{"compound": "bare In0.5Ga0.5As(110)", "system": "etch step HF(g) → F (on 1 In) + H (on 1 As) (HF splitting its H-F bond, starting over In and As), 1.46 nm² cell", "method": "r2SCAN+rVV10", "remark": "the alloy is an ordered stand-in", "F-H distance at the transition state (a bond that the reaction breaks) [Å]": 1.40, "lower bound on the transition state's imaginary frequency [cm-1]": 630}
{"compound": "bare Ir(111) surface", "system": "etch step HF(g) → F (on 1 Ir) + H (on 1 Ir) (HF breaking its H-F bond), periodic surface cell, 1.02 nm² in area", "method": "r2SCAN+rVV10", "F-H distance at the transition state (a bond that the reaction breaks) [Å]": 1.31, "lower bound on the transition state's imaginary frequency [cm-1]": 1038}
{"compound": "(2×1)-reconstructed Si(001) slab with the remaining surface sites capped by H atoms", "system": "reaction F* + H* → HF(g) (recombinative desorption) at the two atoms of one dimer (Si-F and Si-H), simulation box cross-sectional area: 2.36 nm2", "method": "r2SCAN+rVV10", "remark": "the saddle may be that of another motion", "F-H distance at the transition state (a bond that the reaction forms) [Å]": 0.94, "Si-H distance at the transition state (a bond that the reaction breaks) [Å]": 2.42, "Si-F distance at the transition state (a bond that the reaction breaks) [Å]": 3.15}